Simulation summary

| compound | space group | case | method | result | experiment |
|---|---|---|---|---|---|
| perovskite CoF3K | Pm-3m | - | r2SCAN+U | Vzz(K) 0.082 ×10²¹ V/m²; electric field gradient asymmetry η at the potassium nucleus 0.00; size of the K NMR quadrupolar coupling CQ 0.120 MHz; highest pure quadrupole resonance frequency of potassium 0.060 MHz; Vzz(Co) 9.77 ×10²¹ V/m²; electric field gradient asymmetry η at the cobalt nucleus 0.00 | - |
| SrCoF4 | I41/a | - | hybrid DFT (HSE06) | theoretical band gap 5.66 eV | - |
| LaCe2Ge | P21/m | - | DFT (r2SCAN) | La 5d PDOS at EF (states/eV/La atom) 0.50; La 4f PDOS at EF (states/eV/La atom) 0.060; Ce 5d PDOS at EF (states/eV/Ce atom) 0.45; Ce 4f PDOS at EF (states/eV/Ce atom) 1.43; Ge 4s PDOS at EF (states/eV/Ge atom) 0.013; Ge 4p PDOS at EF (states/eV/Ge atom) 0.24 | - |
| AlPd4Ti | C2/m | - | DFT (r2SCAN) | absorptive part of the interband relative permittivity at 0.5 eV 68; absorptive part of the interband relative permittivity at 0.75 eV 43; absorptive part of the interband relative permittivity at 1 eV 33; absorptive part of the interband relative permittivity at 1.25 eV 24; absorptive part of the interband relative permittivity at 1.5 eV 19; absorptive part of the interband relative permittivity at 2 eV 20 | - |
| Ag2Te3Zr | C2/m | - | r2SCAN+rVV10 | formation enthalpy -0.56 eV atom⁻¹ | - |
| LaN6Ta4 | Cmcm | - | DFT (r2SCAN) | absorptive part of the interband relative permittivity at 3 eV 7.8; absorptive part of the interband relative permittivity at 5 eV 7.0 | - |
| FrAlSe2 | C2/c | - | r2SCAN+rVV10 shifted to the HSE06 gap | refractive index at 589 nm normal to the bc plane 2.08; nb(589 nm) 2.09; n (E ∥ c, λ = 589 nm) 2.17 | - |
| Cl6K3MgNa | R-3c | - | r2SCAN+rVV10 | mean Bader basin volume V_Bader of K 20.5 Å³; mean Bader basin volume V_Bader of Na 9.5 Å³; mean Bader basin volume V_Bader of Mg 5.4 Å³; mean Bader basin volume V_Bader of Cl 33.4 Å³ | - |
| MnO5Sr3 | I4/mcm | - | r2SCAN+U | effective mass of electrons 42.00 mₑ | - |
| Ca2Rh3ZnGa4 | P-4m2 | - | DFT (r2SCAN) | ρλ product along the least favorable axis 21.1 ×10⁻¹⁶ Ω m² | - |
| Al5PdTi | P4/mmm | - | DFT (r2SCAN) | real part of the dielectric function at 633 nm 3.7; imaginary dielectric function ε2(633 nm) 19 | - |
| CaO4W | Cmc21 | - | DFT (r2SCAN) | distance to the convex hull 102 meV per atom; E_coh 6.34 eV atom⁻¹; mass density 6.20 g cm⁻³; SOC-corrected formation energy -2.765 eV atom⁻¹ | CaO4W (I41/a): density = 6060 kg/m³; CaO4W (scheelite, I41/a): formation enthalpy = -1684 kJ/mol (298 K) |
| LaNi4Zn | P-6m2 | - | DFT (r2SCAN) | DOS at EF 0.67 per eV per atom | - |
| B24LaY3 | Pmmm | - | DFT (r2SCAN) | width of the hyperbolic region 0.00 eV; mean ε2 over 800–2500 nm (interband only, no Drude term) 2.9 | - |
| Al11Hf4Si | Pmmm | - | DFT (r2SCAN) | modulus of rigidity (G) 85.3 GPa; elastic modulus 205 GPa; Poisson coefficient 0.20; mass density 6.47 g cm⁻³; bulk modulus of elasticity 115 GPa; A^U 0.10 | - |
| As2O8ScY | I-4m2 | - | DFT (r2SCAN) | electron effective mass for density of states calculations 0.59 mₑ; CB effective density of states at room temperature 1.1e+19 cm⁻³; energy offset of the second conduction band from the first 0.58 eV; hole effective mass 3.1 mₑ; hole DOS mass mdh 4.9 mₑ; valence-band effective DOS at room temperature 2.7e+20 cm⁻³ | - |
| K3Pb2TaS6 | C2/m | - | r2SCAN+rVV10 | hole mass along the b-axis 0.23 mₑ; hole effective mass along the a axis 0.31 mₑ | - |
| GeLa2Si2 | C2/m | - | DFT (r2SCAN) | optical reflectivity R at 450 nm 46 %; optical reflectivity R at 550 nm 50 %; optical reflectivity R at 633 nm 55 %; optical reflectivity R at 650 nm 56 % | - |
| Cl6Cs2HgMn | Fm-3m | - | hybrid DFT (HSE06) | magnitude of the largest Mn magnetic moment within atomic spheres 4.46 Bohr magnetons | - |
| Cu2Au6Zn | C2/m | - | DFT (r2SCAN) | theoretical band gap in the presence of spin-orbit coupling 0.00 eV | - |
| GeLa2Pt4Sb3 | P-4m2 | - | DFT (r2SCAN) | total DOS at the Fermi energy calculated with SOC 0.42 per eV per atom | - |
| Co5Ga6Ru | Cmmm | recoil-free γ-ray resonance absorption by ruthenium-99 | DFT (r2SCAN) | chemical isomer shift of Ru relative to ruthenium metal -0.52 mm/s; nuclear quadrupole coupling constant of ruthenium -0.09 mm/s; Vzz(Ru) -1.14 ×10²¹ V/m²; electric field gradient asymmetry η at the ruthenium nucleus 0.00 | - |
| Au3La4Ni | Pmm2 | - | DFT (r2SCAN) | La 5d PDOS at EF (states/eV/La atom) 1.06; La 4f PDOS at EF (states/eV/La atom) 0.11; Ni 3d PDOS at EF (states/eV/Ni atom) 0.28; Au 5d PDOS at EF (states/eV/Au atom) 0.054 | - |
| B4Os4Sm | P42/n | - | DFT (r2SCAN) | L* (CIELAB colour) 75; colour parameter a* 0.00; CIE 1976 b* coordinate 1; C* value in CIELAB color space 1 | - |
| Cl6FrPu2 | C2/m | - | r2SCAN+rVV10 | first-neighbor distance r(Pu–Cl) 2.77 Å; first-neighbor distance r(Fr–Cl) 3.48 Å | - |
| CoCsH6Mg | P312 | - | DFT (r2SCAN) | first-neighbor distance r(Co–H) 1.53 Å; first-neighbor distance r(Mg–H) 1.98 Å; first-neighbor distance r(Cs–H) 2.85 Å | - |
| C20H22AuF6N2O6Sb | P-1 | - | r2SCAN+rVV10 | size of the Sb NMR quadrupolar coupling CQ 13.4 MHz; highest pure quadrupole resonance frequency of antimony 3.58 MHz | - |
| Cs2N4NiO12 | P-1 | - | hybrid DFT (HSE06) | theoretical direct gap Eg^dir 5.00 eV | - |
| Cl2F4Tl2W | C2/m | - | r2SCAN+U shifted to the HSE06 gap | theoretical E_onset − Eg 1.03 eV; direct optical absorption onset E_onset at 10 μm⁻¹ 4.92 eV; α_direct at λ = 589 nm 0.00 per μm; limiting efficiency of a 0.5-micrometre-thick solar cell based on the direct absorption spectrum 2.0 % | - |
| Hg2ZnSe3 | Cc | - | r2SCAN+rVV10 | Vzz(Zn) -0.52 ×10²¹ V/m²; electric field gradient asymmetry η at the zinc nucleus 0.15; size of the Zn NMR quadrupolar coupling CQ 1.54 MHz; highest pure quadrupole resonance frequency of zinc 0.460 MHz | - |
| ZnSO4·4H2O | P21/c | - | r2SCAN+rVV10 | avg. Bader charge (Zn) 1.47 e; avg. Bader charge (H) 0.64 e; avg. Bader charge (S) 4.07 e; avg. Bader charge (O) -1.33 e | - |
| Ba4BiBr3 | Cmmm | - | r2SCAN+rVV10 | absorptive part of the interband relative permittivity at 3 eV 3.6; absorptive part of the interband relative permittivity at 5 eV 3.1 | - |